Calculations on an O atom (bonded to 3 Ga at 1.84 to 1.88 Å) in Ga-Zn-O in the amorphous phase (Ga:Zn at. ratio 5:1) (defect-free, melt-quenched sample 2) with r2SCAN with semicore states (remark: such values missed their lab check; a learned potential made the glass) yield a quadrupole coupling C_Q of ¹⁷O of 5.13 MHz.
With harmonic transition-state theory on RPBE//rev-vdW-DF2, we obtain for the dissociation of adsorbed CHCHCO into adsorbed CCHCO and H on Ni(111) a log10 of the forward rate constant in s⁻¹ (200 °C) of 6.1, a log10 of the forward rate constant in s⁻¹ (300 °C) of 7.3, a log10 of the forward rate constant in s⁻¹ (400 °C) of 8.2 and a log10 of the backward rate constant in s⁻¹ (300 °C, per site at unit coverages) of 8.0.
With DFT (r2SCAN), we obtain for zb-Zn0.67Mg0.33O:Be with Be on 16.7% of cation sites (stress-free, Zn24Mg16Be8O48 SQS supercell, one configuration) (remark: not checked against measurements) a lattice constant a of 4.426 Å.
Calculations on Ru(CH2CHCHCH2)(PhEt) adsorbed on Ru(10-11) (PhEt: ethylbenzene) with RPBE//rev-vdW-DF2 (remark: the same calculation in rev-vdW-DF2 missed its lab check) yield an adsorption energy (negative if bound) of -1.96 eV and a formation energy (against Ru(s), CH4(g) and H2(g)) of 12.66 eV.
Calculations on Ru_In in cubic indium sesquioxide (site 8a, first coordination shell 6 × O, average site–O distance 2.18 Å) with hybrid DFT (HSE06) (remark: a charge may not be stable; the carriers may be the host's own) yield a highest stable charge of 3 e.
Calculations on the gas-phase EI fragmentation AsHI + e⁻ → [AsH]⁺ + I + 2e⁻ with CCSD(T)//ωB97X-D3(BJ) (remark: not checked against measurements) yield a thermochemical threshold energy at 0 K of 11.49 eV.
With HISS, we obtain for an O vacancy with added S near the interface of amorphous SiO2 on amorphous InGaZnO4 (model 2) (2.3 Å into the amorphous InGaZnO4 from interface 1) (remark: one site in one model; includes a wider rearrangement of the stack; the same calculation in HSE06 missed its lab check) a transition level above valence band of amorphous InGaZnO4 (+2/0) of 1.93 eV.
With ωB97M-V//r2SCAN+rVV10, we obtain for H2O adsorbed on bare hexagonal La2O3(0001) (coverage 0.83 per nm², intact) an adsorption energy (negative if bound) of -0.66 eV.
Calculations on the gas-phase ion-pair formation e⁻ + Te(iPr) → Te⁻ + iPr⁺ + e⁻ with CCSD(T)//ωB97X-D3(BJ) (remark: not checked against measurements; a structure keeps a stray imaginary mode) yield a thermochemical threshold energy at 0 K of 7.60 eV.
Calculations on diffusion of O-site C via O vacancies in monoclinic gallia (path: the lowest for long-range travel along one line, charge 0) with hybrid DFT (HSE06) (remark: not checked against measurements) yield a migration barrier of 2.92 eV.
With r2SCAN+rVV10, we obtain for Si(nPr)Cl3 adsorbed on W(110), with half a layer of O in threefold hollows (2×1) (intact molecule, surface coverage 0.88 nm^-2) (remark: at best metastable, as a reacted form is lower in r2SCAN+rVV10) a deformation energy of the surface of 0.01 eV, a deformation energy of the adsorbate of 0.03 eV, an interaction energy of the deformed adsorbate and surface of -0.82 eV and a nonlocal dispersion term of the adsorption energy of -0.59 eV.
Calculations on the Σ17 [1-10] symmetric tilt grain boundary on the (334) plane of diamond-type Si with DFT (r2SCAN) (remark: may depend on the cell's size) yield a shortest Si-Si distance of 2.28 Å.
Calculations on vanadium trifluoride (VF3) in R-3c with optB88-vdW//rev-vdW-DF2 (remark: not checked against measurements; open d shells are described poorly without a U) yield a harmonic free energy of formation at 200 °C (from solid V and F2 gas at 1 bar) of -2.753 eV/atom, a harmonic free energy of formation at 300 °C (from solid V and F2 gas at 1 bar) of -2.691 eV/atom and a harmonic free energy of formation at 400 °C (from solid V and F2 gas at 1 bar) of -2.630 eV/atom.
With RPBE//rev-vdW-DF2, we obtain for the decomposition of NH2* to NH* + H* over silicon-terminated tetragonal MoSi2(112) with preadsorbed nitrogen (9.7 atoms/nm²) (1.24 nm² of surface per periodic cell) (remark: the surface itself rearranges; the layer has a lower arrangement that the search missed; the barrier may be too high, as the path starts above the reactants' lowest state; may include a further rebuilding of the surface; the barrier may be too low, as DFT didn't follow the whole path) an activation barrier from the adsorbed reactant of 2.27 eV.
With rev-vdW-DF2//r2SCAN+rVV10, we obtain for the reaction [C4H10O3P]* + Mo(cht)(CO)3 → [C4H10O3P]Mo(cht)(CO)2* + CO (Mo(cht)(CO)3 = tricarbonyl(cycloheptatriene)molybdenum) at a full inhibitor layer of butylphosphonic acid (bound by BuPO3H2 + OH* → PC4H10O3* + H2O; 5.4 per nm²) on amorphous Al2O3 with 7.2 OH per nm² (1.11 nm² cell) (remark: not checked against measurements; a higher saddle may lie on the way; from a constrained structure, not a true saddle; one patch of a glass that a learned potential made; the reference layer relaxed to a lower form; the slab has a lower form) a transition-state energy (relative to the separated reactants) of 2.31 eV and an activation barrier (from the adsorbed state) of 2.97 eV.
Calculations on N_Se–Vac_Se in 2H-tungsten(IV) selenide (2H polytype, at the measured lattice, charge -1, atom: Se with 3 W at 2.49 to 2.52 Å, 3.5 Å from the defect) with PBEsol ΔSCF on r2SCAN geometries (remark: such values missed their lab check, which had only other elements; the ground state's spin is unsure) yield a core-level Se 3d binding-energy shift (relative to the perfect crystal) of -0.46 eV.
With HISS, we obtain for the O-site F dopant in a-InGaZnO4 (O site with initial bond lengths O–Ga 1.86 and 1.90 Å, O–Zn 2.06 Å, O–In 2.29 Å, Fermi level at the CBM, chemical potentials from ½F2 and ½O2) (remark: a learned potential made the glass; not checked against measurements; one site in one model) a formation energy (charge +1) of -0.05 eV.
With LAK on r2SCAN geometries, we obtain for an O atom (bonded to 3 In and 1 Ga at 1.88 to 2.22 Å) in amorphous In-Ga-Zn oxide (In:Ga:Zn = 1:2:1) (defect-free, quenched sample 4) (remark: such values missed their lab check; a learned potential made the glass; the sign means little, as η is near 1) a quadrupole coupling C_Q of ¹⁷O of -2.08 MHz.
With PBEsol + Boltzmann transport with a constant mean free path, we obtain for Zn4NaSb3 in P63/mmc (r2SCAN-optimized geometry) (remark: the same calculation in r2SCAN missed its lab check; its Fermi surface is small, so slight doping could change this greatly; it has a gap, or nearly one, in some functional, so may be no metal; the mean Hall coefficient's sign depends on the scattering that is assumed; may not be converged; so anisotropic that a polycrystal's value can lie far from the mean) an apparent carrier density from the size of the mean Hall coefficient at 295 K of 0.0422 ×10²² cm⁻³ and a Hall mobility at 295 K per nm of mean free path of 5.37 cm²/(V s).
With RPBE//r2SCAN+rVV10, we obtain for fluorinated wurtzite-phase ZnO(10-10) in a rearranged configuration carrying F, with O atoms replaced at an areal density of 4.5 nm⁻², each by 2 F (simulation cell with a 1.34 nm² cross-section parallel to the surface) (remark: a rebuilt layer, which a real surface needn't reach) a shift of the vacuum level from the unmodified surface (against the potential deep in the slab) of -0.14 eV.
Calculations on the gas-phase reaction Ru(acac)3 → Ru(CH3C(O)CHCO)(acac)2 + CH3 (acac: acetylacetonate) with rev-vdW-DF2//PBE0-D3(BJ) (remark: not checked against measurements) yield a reaction enthalpy at 298 K of 234.5 kJ/mol.
Calculations on gaseous FeCpCl(CO) (name: carbonylchloro(cyclopentadienyl)iron) with PBE0-D3(BJ)//ωB97X-D3(BJ) (remark: the singlet is spin-contaminated, so the true gap may differ much; a ground state's spin is unsure) yield an electronic energy of the singlet relative to the triplet of 0.29 eV.
Calculations on the reaction MoOCl4 → MoOCl3* + Cl* on clean platinum (111) surface (surface cell area 1.07 nm², p = 10 Pa) with transition-state theory on r2SCAN+rVV10 (remark: this method missed its lab check on sticking probabilities; an upper limit; its electronic state is in doubt; no saddle was found) yield a log10 of the reaction probability per collision (250 °C) of 0.0.
With scalar-relativistic r2SCAN, we obtain for a pair of neutral Cu and Re atoms in vacuum (lowest electronic state found, positive when Re carries the partial positive charge) a dipole moment (0.8 Å apart) of 2.68 D, a dipole moment (0.9 Å apart) of 2.64 D, a dipole moment (1 Å apart) of 2.46 D, a dipole moment (1.1 Å apart) of 2.22 D, a dipole moment (1.2 Å apart) of 1.26 D and a dipole moment (1.3 Å apart) of 1.16 D.